{"formula": "TiPd4Al3", "sg": "R-3m", "case": "(11-20) surface, 4.3 Å film", "xc": "WC", "calculated band gap [eV]": 0.00}
{"formula": "yttrium sulfide", "sg": "Pnma, #62", "xc": "HSE", "calculated band gap [eV]": 1.43, "measured": "Y2S3 (monoclinic, P21/m): band gap 2.58 eV"}
{"formula": "manganese disulfide", "case": "neutral vacant Mn site (Vac_Mn) in a sheet, Mn-rich limit, 36-atom supercell", "xc": "MACE-MPA-0 (machine-learned potential)", "defect formation enthalpy ΔHf [eV]": 4.52}
{"formula": "Sc3RhGaAl2SnGe", "sg": "Pm, #6", "xc": "N12", "density of electronic states g(E) within roughly 0.4 eV on either side of the Fermi level [states/eV per atom]": 0.383}
{"formula": "HfZr2Co3", "sg": "P-3m1", "case": "(10-10) surface, 7.7 Å film", "xc": "HSE", "calculated band gap [eV]": 0.00}
{"formula": "Nb2WVS8", "sg": "Pmm2", "case": "neutral V-on-Nb antisite (site 1 of 2), 24-atom cell", "xc": "r²SCAN+D3(BJ)", "density of electronic states g(E) within roughly 0.4 eV on either side of the Fermi level [states/eV per atom]": 0.315, "degree of spin polarisation around EF [%]": -33.38, "total magnetization of the cell [μB]": 4.899, "largest atomic spin magnetic moment [μB]": 1.335}
{"formula": "Mo3SnS5Se3", "sg": "P3m1", "case": "neutral Sn-on-S antisite (site 1 of 5), 36-atom cell, from the pure elements", "xc": "r²SCAN+rVV10", "defect formation enthalpy ΔHf [eV]": 3.08}
{"formula": "HgZnTe2", "sg": "P2, #3", "xc": "HISS", "calculated maximum bandgap in the neighbourhood of the Fermi energy [eV]": 1.347, "calculated HOMO-LUMO energy gap ΔEHL [eV]": 1.347}
{"formula": "Ba4SrAu5", "sg": "P4/mmm, #123", "case": "(110) slab, 5.5 Å thin film", "xc": "r²SCAN", "remark": "doubtful", "density of electronic states g(E) within roughly 0.2 eV on either side of the Fermi level [states/eV per atom]": 0.846}
{"formula": "CaZnOS", "sg": "P63mc", "case": "(11-20) surface, 9.3 Å film", "xc": "r²SCAN", "ionization potential [eV]": 5.32}
{"formula": "TlPdF3", "sg": "Pm-3m", "xc": "HSEsol", "density of electronic states g(E) within roughly 0.4 eV on either side of the Fermi level [states/eV per atom]": 0.224}
{"formula": "V9W", "sg": "P2_1/m, #11", "case": "(010) slab, 6.3 Å thin film", "xc": "WC", "remark": "doubtful: it includes the strain energy of another functional's geometry", "surface energy γ [J m⁻²]": 2.93}
{"formula": "Al8P5Bi3", "sg": "Pm", "xc": "r²SCAN", "calculated band gap [eV]": 0.29}
{"formula": "Sc6Zn5Sn", "case": "(010) film, about 7 Å thick ({110} on the underlying cubic axes), with Mg for the outermost Sc", "xc": "HSE", "calculated band gap [eV]": 0.00}
{"formula": "Ba2NiF6", "sg": "P-3m1", "case": "(10-10) surface, 9.9 Å film", "xc": "GGA-PBEsol", "electron affinity (EA) [eV]": 2.15}
{"formula": "Sn3Si5", "sg": "Pm, #6", "case": "Al dopant on a Sn site (Al_Sn) (site 1 of 3), 1/12 substitution", "xc": "GGA-PBEsol", "remark": "doubtful", "substitution energy [eV]": 0.21}
{"formula": "Rb2NaMnF6", "sg": "I4/mmm", "xc": "HISS", "largest atomic spin magnetic moment [μB]": 3.487}
{"formula": "CaPdO3", "sg": "Cmcm, #63", "xc": "PBEsol+DMFT", "largest long-lived d-shell local moment in the paramagnetic state [μB]": 0.023, "max. d-shell μ_inst [μB]": 1.115}
{"formula": "BaMo3Se3", "sg": "P6_3/m, #176", "xc": "TPSS", "remark": "doubtful: it includes the strain energy of another functional's geometry", "formation energy per atom [eV atom⁻¹]": -0.87}
{"formula": "Hf4ZrSe8Te2", "case": "neutral antisite Zr on the Hf sublattice (Zr_Hf) (site 2 of 4) in a sheet, supercell of 30 atoms", "xc": "HSE", "remark": "doubtful: the cell may not be fully relaxed", "calculated maximum bandgap in the neighbourhood of the Fermi energy [eV]": 0.338, "calculated HOMO-LUMO energy gap ΔEHL [eV]": 0.338}
{"formula": "trigonal lithium niobate", "xc": "r²SCAN", "cell parameter a [Å]": 5.138, "c [Å]": 13.88, "measured": "a = 5.147, c = 13.856 Å (stoichiometric, hexagonal axes)"}
{"formula": "Sc2Hf3N4", "sg": "P-3m1, #164", "xc": "HSE", "remark": "doubtful: it includes the strain energy of another functional's geometry", "formation energy per atom [eV atom⁻¹]": -1.79}
{"formula": "ZrFe2", "sg": "I4_1/amd, #141", "case": "Sc dopant on a Zr site (Sc_Zr), (001)-oriented, in-plane biaxial strain of -1.5%, 1 of 8 sites doped", "xc": "PET-OMat-S (machine-learned potential)", "substitution energy [eV]": -0.05}
{"formula": "Cu4Al", "case": "(110) thin film, film thickness ~12 Å, {210}-oriented with respect to the parent cubic axes, Pt in place of the outermost Cu", "xc": "r²SCAN", "work function Φ [eV]": 4.78}